Simulation summary

crystal & symmetry & case & theory & remark & result \\
\hline
monoclinic Al₈Mo₃ & C2/m & Cl substitutional on Al, the 4i Al site whose nearest neighbor is Al at 2.68 Å, cell with β = 101° & DFT-PBEsol & not checked against measurements & defect formation energy relative to the lowest-energy Cl site at the Al-rich limit where a native defect becomes spontaneous 2.31 eV; defect formation energy relative to the lowest-energy Cl site at the Mo-rich limit where a native defect becomes spontaneous 0.00 eV; defect formation energy relative to the lowest-energy Cl site, with chemical potentials halfway between their extremes 0.63 eV \\
O-deficient site (V_O) with added N close to the a-HfO₂/a-In₂O₃ interface & - & 1.0 Å into the amorphous HfO2 from interface 1 & DFT-r2SCAN & one site in one model; a lower structure may be missing; not checked against measurements & N binding energy with EF at the conduction band edge of a-In₂O₃ (free-atom reference, positive = bound) 2.95 eV \\
monolayer H-terminated Si(110) (one H per top Si atom) after adsorbing 0.8 HF molecules per nm² & - & reaction HF(g) → HF(surface, split or whole), 1.25 nm² cell & r2SCAN+rVV10 & this method missed its lab check on metals; a rebuilt layer, which a real surface needn't reach & coverage-averaged reaction energy, 0 → this coverage -0.72 eV \\
HfWSi & Pnma & r2SCAN structure, axes b < a < c & DFT-HSE06 & - & ballistic-limit conductance per cross-sectional area, current crossing the (111) plane 0.304 ×10¹⁵ S/m² \\
amorphous In-Ga-Zn oxide (In:Ga:Zn = 2:1:1) & - & In atom (bonded to 6 O; 2.78 Å from the defect) at interstitial H (charge -1; as a hydroxyl; nearest metals In at 2.8 Å, In at 2.8 Å, In at 2.9 Å, In at 3.0 Å and In at 3.1 Å) & HSE06 on r2SCAN geometries & such values missed their lab check, which had only other elements; a learned potential made the glass; it may ionize in a larger cell; metals trap two of the electrons, and in HSE06 such forms are almost never as stable as charge +1; includes a lasting rearrangement of the glass & indium-115 quadrupolar coupling C_Q -317 MHz \\
amorphous oxide of In and Ga in the atomic ratio 1:1 & - & O atom (bonded to 2 In and 1 Ga; to 2 In and 2 Ga without the defect; 2.52 Å from the defect) at an O vacancy holding one H (charge -1; as H on metal; the missing O was bonded to 2 In and 1 Ga; nearest metals Ga at 1.7 Å, In at 2.3 Å, In at 2.4 Å, Ga at 3.1 Å and In at 3.2 Å) & HSE06 on r2SCAN geometries & such values missed their lab check; a learned potential made the glass; metals trap two of the electrons, and in HSE06 such forms are almost never as stable as charge +1 & ¹⁷O quadrupole coupling constant (C_Q) 5.00 MHz \\
α-cristobalite SiO₂(101) surface with 4.9 single silanol groups per nm² & - & loss peak (mostly the O-H stretch of weakly hydrogen-bonded OH bonded to Si) in the infrared difference spectrum (after less before, reacting groups only, field normal to the surface, 20 cm-1 line width) of the step O-HfCl3* + H2S → O-HfCl2(SH)* + HCl (earlier: HfCl4 binds at O-H and loses Cl as HCl), 1.6 nm² cell & r2SCAN+rVV10 & not checked against measurements; the product may have lower forms & equivalent single-line IR intensity of the bleach (peak-height basis, per cell) 110 km/mol \\
dissociative electron ionisation of isolated GaH(NH₃) (products: GaH, NH₃⁺, 2 e⁻) & - & - & ωB97M-V//ωB97X-D3(BJ) & not checked against measurements & thermodynamic threshold (T = 0 K) 10.49 eV \\
the gas-phase reaction Sr(iPr-amd)2 + H2O → Sr(OH)(iPr-amd) + HiPr-amd & - & iPr-amd: N,N'-diisopropylacetamidinato & ωB97M-V//PBE0-D3(BJ) & not checked against measurements & enthalpy change of the reaction at 298 K 35.7 kJ mol⁻¹; Gibbs energy change on reaction at 298 K and 1 bar 19 kJ mol⁻¹; Gibbs energy change on reaction at 500 K and 1 bar 5 kJ mol⁻¹; Gibbs energy change on reaction at 700 K and 1 bar -8 kJ mol⁻¹ \\
Cl_O in amorphous In-Ga-Zn-O (In:Ga:Zn = 2:1:2) & - & charge -1, as a chloride ion, with two electrons trapped near it, with Cl bonded to Zn at 2.52 Å, In at 2.60 Å & DFT-r2SCAN & a learned potential made the glass; in a larger cell the conduction band may take its electrons; the ion has left its site, so it's more like an interstitial near a neutral vacancy & highest local vibrational mode frequency of the defect (harmonic, frozen host) 232 cm-1; net atomic charge of that Cl from Bader analysis -0.70 e \\
dissociative electron ionisation of isolated PH(OH) (products: PH, OH⁺, 2 e⁻) & - & - & PBE0-D3(BJ)//ωB97X-D3(BJ) & not checked against measurements & thermodynamic threshold (T = 0 K) 16.69 eV \\
Zn₂SiO₄ in non-crystalline form & - & reaction Si-O + H2O → Si-OH + H-O of one molecule with one Si-O bond, at one 1.65 Å bond picked as typical, with the attacked Si bonded to 4 O, and the leaving O to 1 Si and 2 Zn at angles of 117° and 134° to the bond & transition-state theory on r2SCAN+rVV10 & not checked against measurements; a learned potential made the glass; other bonds change too; may be several orders of magnitude too high; the search is unsure in glasses with a metal; the highest of 2 saddles; includes the molecule's move from another atom, where it may react more easily; rough, as the saddle's unstable mode wasn't resolved; no tunnelling or back reaction & common logarithm of the rate constant in s⁻¹ at T = 25 °C, given a molecule neighboring the bond -23.7 \\